Simulation summary

B2GP-PLYP-D3(BJ)//ωB97X-D3(BJ) predicts that the electron-impact fragmentation of AlFCl gas into the cation AlCl⁺ and the atomic anion F⁻ (remark: not checked against measurements) has a thermochemical onset at 0 K of 10.42 eV.
PBE0-D3(BJ)//ωB97X-D3(BJ) predicts that the gas-phase dissociative ionization e⁻ + GeF4(py) → GeF3(py) + F⁺ + 2 e⁻ (py: pyridine) (remark: not checked against measurements) has a thermochemical onset at 0 K of 22.62 eV.
B2GP-PLYP-D3(BJ)//ωB97X-D3(BJ) gives the gas-phase electron-impact dissociative ionization CH3CHF2 + e⁻ → H⁺ + CHF2CH2 + 2e⁻ (parent molecule: 1,1-difluoroethane) (remark: this method's mean absolute error is over its lab check's limit) a thermochemical onset at 0 K of 17.94 eV.
CCSD(T)//ωB97X-D3(BJ) gives the loss of F⁻ from TaFCl2 on gas-phase electron attachment to leave neutral TaCl2 (remark: not checked against measurements; a ground state's spin is unsure) a thermochemical onset at 0 K of 3.07 eV.
PBE0-D3(BJ)//ωB97X-D3(BJ) gives the gas-phase dissociative electron attachment e⁻ + dmp → (CH3)2NCH2CH2CH + H⁻ (parent molecule: 3-dimethylaminopropyl radical) (remark: not checked against measurements; a ground state's spin is unsure) a thermochemical onset at 0 K of 3.93 eV.
r2SCAN-D4//ωB97X-D3(BJ) predicts that the gas-phase DI process e⁻ + InBr3(CO) → 2e⁻ + InBr3⁺ + CO (remark: not checked against measurements) has a thermochemical onset at 0 K of 10.33 eV.
CCSD(T)//ωB97X-D3(BJ) gives the gas-phase dissociative ionization e⁻ + NClBr → NBr + Cl⁺ + 2 e⁻ (remark: not checked against measurements) a thermochemical onset at 0 K of 14.90 eV.
B2GP-PLYP-D3(BJ)//ωB97X-D3(BJ) gives dissociative electron attachment to gas-phase H2S yielding SH⁻ + H (remark: not checked against measurements) a thermochemical onset at 0 K of 1.55 eV.
B2GP-PLYP-D3(BJ)//ωB97X-D3(BJ) gives electron-impact ion-pair formation from gas-phase InCl2(NSi2H6) yielding InCl2⁻ and rearranged NSi2H6⁺ (remark: not checked against measurements) a thermochemical onset at 0 K of 5.68 eV.
r2SCAN-D4//ωB97X-D3(BJ) predicts that dissociative electron attachment to gas-phase Sn(O)H yielding SnO⁻ + H (remark: not checked against measurements) has a thermochemical onset at 0 K of 0.17 eV.
PBE0-D3(BJ)//ωB97X-D3(BJ) gives the polar dissociation of an isolated RhCl(PF3) molecule to RhCl⁺ and PF3⁻ by electron impact (remark: not checked against measurements; a ground state's spin is unsure) a thermochemical onset at 0 K of 11.02 eV.
r2SCAN-D4//ωB97X-D3(BJ) predicts that the gas-phase dissociative electron attachment e⁻ + B(vinyl)Cl2 → B(vinyl)Cl⁻ + Cl (remark: not checked against measurements; a ground state's spin is unsure) has a thermochemical onset at 0 K of 4.56 eV.
r2SCAN-D4//ωB97X-D3(BJ) gives dissociative electron capture by W(PH3) in the gas phase to form W⁻ and PH3 (remark: not checked against measurements; includes a large, rough spin-orbit shift; a ground state's spin is unsure; the neutral has a lower form) a thermochemical onset at 0 K of -0.13 eV.
r2SCAN-D4//ωB97X-D3(BJ) gives the gas-phase dissociative electron attachment e⁻ + MoEtCl4 → MoEtCl3 + Cl⁻ (remark: not checked against measurements) a thermochemical onset at 0 K of -1.24 eV.
CCSD(T)//ωB97X-D3(BJ) predicts that the gas-phase dissociative electron attachment e⁻ + AlMe2(nPr) → AlMe(nPr) + CH3⁻ (remark: not checked against measurements) has a thermochemical onset at 0 K of 3.50 eV.
ωB97M-V//ωB97X-D3(BJ) predicts that dissociative electron attachment to gas-phase NbF2Cl yielding NbF2⁻ + Cl (remark: not checked against measurements) has a thermochemical onset at 0 K of 3.32 eV.
PBE0-D3(BJ)//ωB97X-D3(BJ) gives dissociative attachment (e + WBr → W + Br⁻, gas phase) (remark: not checked against measurements; a ground state's spin is unsure) a thermochemical onset at 0 K of 0.32 eV.
r2SCAN-D4//ωB97X-D3(BJ) predicts that the gas-phase dissociative ionization e⁻ + MoCl5(NHtBu) → MoCl5 + NHtBu⁺ (rearranged) + 2 e⁻ (remark: not checked against measurements; the neutral has a lower form) has a thermochemical onset at 0 K of 6.53 eV.
CCSD(T)//ωB97X-D3(BJ) predicts that the gas-phase electron-impact dissociative ionization HfFCl2 + e⁻ → Cl⁺ + HfFCl + 2e⁻ (remark: not checked against measurements; spin-contaminated) has a thermochemical onset at 0 K of 18.00 eV.
B2GP-PLYP-D3(BJ)//ωB97X-D3(BJ) gives the gas-phase dissociative ionization e⁻ + WOCl → WCl⁺ + O + 2 e⁻ (remark: not checked against measurements) a thermochemical onset at 0 K of 15.62 eV.
ωB97M-V//ωB97X-D3(BJ) gives the gas-phase dissociative electron attachment e⁻ + BMe(NEt2) → BMe + NEt2⁻ (remark: not checked against measurements) a thermochemical onset at 0 K of 3.31 eV.
CCSD(T)//ωB97X-D3(BJ) gives the gas-phase ion-pair formation e⁻ + CF2=CH → CF2⁺ + CH⁻ + e⁻ (parent molecule: 2,2-difluorovinyl radical) (remark: not checked against measurements) a thermochemical onset at 0 K of 15.00 eV.
r2SCAN-D4//ωB97X-D3(BJ) gives the gas-phase dissociative ionization e⁻ + IrCp(PH3) → Ir(PH3)⁺ + Cp + 2 e⁻ (remark: not checked against measurements) a thermochemical onset at 0 K of 10.71 eV.
B2GP-PLYP-D3(BJ)//ωB97X-D3(BJ) gives the polar dissociation of an isolated GeO(OH) molecule to GeO⁺ and OH⁻ by electron impact (remark: not checked against measurements) a thermochemical onset at 0 K of 10.63 eV.
PBE0-D3(BJ)//ωB97X-D3(BJ) gives the gas-phase dissociative ionization e⁻ + Ni(MeCp)H → NiH⁺ + MeCp + 2 e⁻ (remark: not checked against measurements) a thermochemical onset at 0 K of 11.24 eV.
ωB97M-V//ωB97X-D3(BJ) gives dissociative electron attachment to gas-phase RuH2(CO) yielding RuH(CO)⁻ + H (remark: not checked against measurements; a ground state's spin is unsure) a thermochemical onset at 0 K of 1.84 eV.
ωB97M-V//ωB97X-D3(BJ) gives the gas-phase dissociative ionization e⁻ + ZrF2Cl2 → ZrFCl2 + F⁺ + 2 e⁻ (remark: not checked against measurements) a thermochemical onset at 0 K of 23.97 eV.
ωB97M-V//ωB97X-D3(BJ) predicts that the formation of the Ge(CF3)⁺/H⁻ ion pair (cation rearranged) in electron collisions with free GeH(CF3) molecules (remark: not checked against measurements) has a thermochemical onset at 0 K of 9.33 eV.
CCSD(T)//ωB97X-D3(BJ) predicts that the gas-phase dissociative ionization e⁻ + MoCpH2 → MoCpH⁺ + H + 2 e⁻ (remark: not checked against measurements) has a thermochemical onset at 0 K of 9.15 eV.
PBE0-D3(BJ)//ωB97X-D3(BJ) gives the gas-phase dissociative ionization e⁻ + Al(C5Me5)Me2 → Al(C5Me5)Me⁺ + CH3 + 2 e⁻ (remark: not checked against measurements) a thermochemical onset at 0 K of 7.74 eV.
ωB97M-V//ωB97X-D3(BJ) predicts that the gas-phase ion-pair formation e⁻ + RuO2Cl2 → RuOCl2⁺ + O⁻ + e⁻ (remark: not checked against measurements; unsure, as CCSD(T) disagrees) has a thermochemical onset at 0 K of 11.90 eV.
B2GP-PLYP-D3(BJ)//ωB97X-D3(BJ) gives dissociative electron attachment to gas-phase CFI2 yielding CFI⁻ + I (remark: not checked against measurements) a thermochemical onset at 0 K of -0.11 eV.